DFT results

DFT-r2SCAN predicts that TiSi₂ (titanium disilicide) (Fddd) (structure type C54, axis convention c > a > b, tensile axis [100], other σij = 0) has a bond distance r_Ti–Si (bond with the largest elongation, ε_tensile = 0%) of 2.778 Å, a bond distance r_Ti–Si (bond with the largest elongation, ε_tensile = 1%) of 2.807 Å, a bond distance r_Ti–Si (bond with the largest elongation, ε_tensile = 2.5%) of 2.851 Å, a bond distance r_Ti–Si (bond with the largest elongation, ε_tensile = 5%) of 2.928 Å, a bond distance r_Ti–Si (bond with the largest elongation, ε_tensile = 7.5%) of 3.009 Å and a bond distance r_Ti–Si (bond with the largest elongation, ε_tensile = 8.8%) of 3.052 Å.